DFT-LDA gives intermetallic Ca₆Mg₅Al in C2/m, No. 12 a density of states N(E) averaged over approximately EF ± 0.4 eV of 0.741 states/eV per atom.

HSE06 hybrid DFT gives the neutral yttrium self-interstitial in intermetallic Y₈InSn₅ in I4̄, No. 82 (28-atom cell) (remark: doubtful: the average over energy may be far from the value at the Fermi level itself, and can even change the other way) a density of states N(E) averaged over approximately EF ± 0.4 eV of 0.396 states/eV per atom.

OFR2 predicts that a neutral hydrogen interstitial in intermetallic Ca₂Pt₄GaSn₃ in P4̄m2, No. 115 (30-atom cell) has a density of states N(E) averaged over approximately EF ± 0.4 eV of 0.440 states/eV per atom.

N12 gives a niobium atom occupying a copper lattice site in L12 PdCu₃ in Pm3̄m, No. 221 (1 in 24) a density of states N(E) averaged over approximately EF ± 0.4 eV of 0.303 states/eV per atom.

optB88-vdW predicts that a molybdenum atom occupying a vanadium lattice site in vanadium nickel silicide (VNi₂Si₃) in P4̄m2, No. 115 (1 in 4) has a density of states N(E) averaged over approximately EF ± 0.4 eV of 0.637 states/eV per atom.

HSE06 hybrid DFT predicts that a neutral vacant gold site (4-fold site) in strontium gold aluminum antimonide (Sr₂Au₃Al₄Sb) in P4̄m2, No. 115 (30-atom cell) has a density of states N(E) averaged over approximately EF ± 0.4 eV of 0.320 states/eV per atom.

DFT (PBEsol) predicts that Cl2 F4 Rb2 W1 in C2/m, No. 12 has a density of states N(E) averaged over approximately EF ± 0.4 eV of 0.754 states/eV per atom.

r2SCAN+SOC predicts that a neutral vacant vanadium site in vanadium molybdenum boride (V₂MoB₆) in P6/mmm, No. 191 (54-atom cell) has a density of states N(E) averaged over approximately EF ± 0.4 eV of 0.381 states/eV per atom.

r2SCAN+D3(BJ) predicts that an antimony atom occupying a tellurium lattice site (site 2 of 4) in S2 Ta1 Te2 W1 in P3m1, No. 156 (1 in 12) (remark: doubtful: the average over energy may be far from the value at the Fermi level itself, and can even change the other way) has a density of states N(E) averaged over approximately EF ± 0.4 eV of 0.478 states/eV per atom.

HSE06 hybrid DFT gives Y5Ru2Ga in Fmmm a density of states N(E) averaged over approximately EF ± 0.4 eV of 0.596 states/eV per atom.

DFT (PBEsol) gives intermetallic PtAu₄Ag in Cmc2₁, No. 36 a density of states N(E) averaged over approximately EF ± 0.4 eV of 0.351 states/eV per atom.

vdW-DF3-opt1 predicts that zirconium titanium molybdenum nitride (ZrTi₂MoN₂) in P2/m, No. 10 has a density of states N(E) averaged over approximately EF ± 0.4 eV of 0.523 states/eV per atom.

r2SCAN+SOC gives a potassium atom occupying a zirconium lattice site (6-fold site) in hexagonal zirconium(II) oxide in P6̄2m, No. 189 (1 in 18) a density of states N(E) averaged over approximately EF ± 0.4 eV of 0.243 states/eV per atom.

HSE06 hybrid DFT gives intermetallic Sc₃HfCu₂ in P4/mmm, No. 123 a density of states N(E) averaged over approximately EF ± 0.4 eV of 0.711 states/eV per atom.

r2SCAN meta-GGA predicts that Rh3AuZn4 in Pmmm has a density of states N(E) averaged over approximately EF ± 0.4 eV of 0.321 states/eV per atom.

r2SCAN meta-GGA gives a tin atom occupying a magnesium lattice site in intermetallic MgZrRhZn in F4̄3m, No. 216 (1 in 8) a density of states N(E) averaged over approximately EF ± 0.4 eV of 0.560 states/eV per atom.

HSE06 hybrid DFT predicts that a bismuth atom occupying a silicon lattice site in hafnium iridium silicide (Hf₂IrSi₂) in C2/m, No. 12 (1 in 12) has a density of states N(E) averaged over approximately EF ± 0.4 eV of 0.259 states/eV per atom.

DFT (PBEsol) predicts that a sodium atom occupying a copper lattice site in lanthanum copper oxide (LaCuO₃) in R3̄c, No. 167 (1 in 8) has a density of states N(E) averaged over approximately EF ± 0.4 eV of 0.227 states/eV per atom.

HISS predicts that intermetallic Sr₂NiPt₅Ga₈ in Imma, No. 74 (far pair) has a density of states N(E) averaged over approximately EF ± 0.4 eV of 0.303 states/eV per atom.

DFT (PBEsol) gives a silicon atom occupying an aluminum lattice site (next to 7 Ag and 5 Al) in intermetallic Ag₅Al₇ in P2/m, No. 10 (1 in 14) a density of states N(E) averaged over approximately EF ± 0.4 eV of 0.318 states/eV per atom.

r2SCAN+SOC gives a neutral Se-on-As antisite in Y4AsPSe2 in P2/m (32-atom cell) a density of states N(E) averaged over approximately EF ± 0.4 eV of 0.327 states/eV per atom.

BEEF-vdW gives ordered Zr₀.₇₅Ti₀.₂₅CoNiZn in I4̄2m, No. 121 a density of states N(E) averaged over approximately EF ± 0.4 eV of 0.684 states/eV per atom.

DFT (PBEsol) gives ordered Sr₀.₅Ca₀.₅F in R3̄m, No. 166 (remark: doubtful: the average over energy may be far from the value at the Fermi level itself, and can even change the other way) a density of states N(E) averaged over approximately EF ± 0.4 eV of 0.333 states/eV per atom.

DFT (PBEsol) gives a neutral hydrogen interstitial in intermetallic RhCo₃Al₄ in P4/mmm, No. 123 (32-atom cell) (remark: doubtful) a density of states N(E) averaged over approximately EF ± 0.4 eV of 0.455 states/eV per atom, a DOS spin polarization near EF of 2.76 % and a total spin moment ms of the cell of 0.604 μ_B.

MS-PBEl predicts that F substituting for N (6-fold site) in W2N3 in P63/mmc (16.7% F) has a density of states N(E) averaged over approximately EF ± 0.4 eV of 0.470 states/eV per atom.

r2SCAN meta-GGA predicts that Y2Pt9Ag in P4/mmm has a density of states N(E) averaged over approximately EF ± 0.4 eV of 0.750 states/eV per atom.

HSE06 hybrid DFT gives a neutral Rh-on-Ge antisite in Mg2RhAl4Ge2 in C2/m (36-atom cell) a density of states N(E) averaged over approximately EF ± 0.4 eV of 0.182 states/eV per atom.

DFT (PBEsol) gives Pt substituting for Au in Ti3Ni2Au3 in P-62m (1 in 9) a density of states N(E) averaged over approximately EF ± 0.4 eV of 0.890 states/eV per atom.

WC gives a cadmium atom occupying a silicon lattice site in C54 titanium disilicide (25% Cd) a density of states N(E) averaged over approximately EF ± 0.4 eV of 0.754 states/eV per atom.

BEEF-vdW gives NbV3Mo2Al2 in C2 a density of states N(E) averaged over approximately EF ± 0.4 eV of 1.196 states/eV per atom and an enthalpy of mixing ΔH_mix from the Ama2 end members V₂MoAl and Nb₂MoAl of 10.48 meV/atom.

DFT (PBEsol) gives As substituting for Ge (10-fold site) in HfTi3Ge2Si6 in C2 (1 in 6) a density of states N(E) averaged over approximately EF ± 0.4 eV of 0.333 states/eV per atom.

HISS predicts that a neutral strontium antisite on the barium site (next to 1 Ba, 12 Mg and 3 Sr) in ordered Ba₀.₇₅Sr₀.₂₅Mg₂ in P3m1, No. 156 (36-atom cell) has a density of states N(E) averaged over approximately EF ± 0.4 eV of 0.654 states/eV per atom.